Crystal	Space group	Theory	Result
Nb-Tc compound NbTc	Pm-3m, no. 221	r2SCAN meta-GGA	crystal density 9.90 g/cm^3; energy relative to competing phases -137 meV/atom; crystal binding energy relative to isolated atoms 6.77 eV/atom; DOS(EF) 0.27 per eV per atom
PbMo2O6 (lead molybdenum oxide)	P4/mmm, no. 123	DFT (PBEsol)	crystal density 7.02 g/cm^3; DOS(EF) 0.27 per eV per atom
YRh2B2C	I4/mmm, no. 139	r2SCAN meta-GGA	crystal density 7.42 g/cm^3; crystal binding energy relative to isolated atoms 6.51 eV/atom; DOS(EF) 0.335 per eV per atom
AuGeAs	C2, no. 5	optB86b-vdW	crystal density 8.75 g/cm^3; DOS(EF) 0.013 per eV per atom